First-principles data

* Ba3Te4O11 (space group P-1, No. 2): DFT-r2SCAN splitting of the top two valence bands 0.00 eV
* Li3SrP2 (space group C2/m, No. 12): DFT-r2SCAN splitting of the top two valence bands 0.50 eV
* C19H15N3O (space group P-1): r2SCAN+rVV10 splitting of the top two valence bands 0.02 eV
* C16H12N2O4PbS (space group P-1, No. 2): r2SCAN+rVV10 splitting of the top two valence bands 0.01 eV
* CdTe (space group I4/m, No. 87): r2SCAN+rVV10 splitting of the top two valence bands 0.33 eV
* C14H32Br6P2Se (space group P-1, No. 2): r2SCAN+rVV10 splitting of the top two valence bands 0.72 eV
* Hg3GeO4 (space group P1): r2SCAN+rVV10 splitting of the top two valence bands 0.43 eV
* BiIn2TaO8 (space group Cmmm, No. 65): DFT-r2SCAN splitting of the top two valence bands 0.30 eV
* C26H28N4O10 (space group P-1, No. 2): r2SCAN+rVV10 splitting of the top two valence bands 0.02 eV
* C10H20O4 (space group P-1, No. 2): r2SCAN+rVV10 splitting of the top two valence bands 0.01 eV
* Sr3PbBr8 (space group C222, No. 21): r2SCAN+rVV10 splitting of the top two valence bands 0.49 eV
* Rb3Au2TlSb2 (space group Pm, No. 6): r2SCAN+rVV10 splitting of the top two valence bands 1.01 eV
* TlCa2AcSe4 (space group P2/m): r2SCAN+rVV10 splitting of the top two valence bands 1.04 eV
* Cu2HgGeSe2S2 (space group Fmm2, No. 42): DFT-r2SCAN splitting of the top two valence bands 0.00 eV
* Cr2ZrO8 (space group P-3m1): r2SCAN+rVV10 splitting of the top two valence bands 0.00 eV
* K2ZrW3O12 (space group R-3m, No. 166): DFT-r2SCAN splitting of the top two valence bands 0.00 eV